iridium silicide (IrSi) (space group Pnma, no. 62), MnP-type structure, axes b < a < c; r²SCAN; Si Bader charge (6 Ir, 2 Si coordination) 1.30 e; Ir Bader charge (6 Si, 2 Ir coordination) -1.30 e
(OH + H)/Si0.5Ge0.5(100) (Si–OH and Ge–H on each dimer, alternate sides of the row), surface Si atom (bonded to Si and 2 Ge, and to Si of the adsorbate; 1.6 Å below the adsorbate-free surface's top heavy atom) beside reacted Si2H6 (split into SiH3 (on Si) and H4OSi (with OH from the slab, with no bond to the surface)), coverage 0.82 per nm²; r²SCAN on r²SCAN+rVV10 geometries (remark: one random arrangement of the alloy; other products may be lower); ground-state QTAIM charge of Si 0.20 e; Q_Bader of Si (final state, incl. core-hole charge) -1.10 e
Si(111) surface with each outermost Si atom capped by one Cl atom, surface Si atom (bonded to 3 Si, and to F of the adsorbate; 1.3 Å below the adsorbate-free surface's top heavy atom) beside reacted F2 (split into 2 × F (on Si)), coverage 0.87 per nm²; r²SCAN on r²SCAN+rVV10 geometries (remark: other products may be lower); ground-state QTAIM charge of Si 1.01 e; Q_Bader of Si (final state, incl. core-hole charge) -0.15 e
pristine W(110), Si atom (in C8H21N2Si; bonded to 2 H and 2 N, and to 2 W of the surface) of reacted SiH2(NEt2)2 (split into C8H21N2Si (on W) and H (on W)), coverage 0.67 per nm²; r²SCAN on r²SCAN+rVV10 geometries (remark: other products may be lower); ground-state QTAIM charge of Si 2.06 e; Q_Bader of Si (final state, incl. core-hole charge) 1.30 e; screening electrons gained by the adsorbate with the core hole (Bader count, which overstates charge transfer) 0.94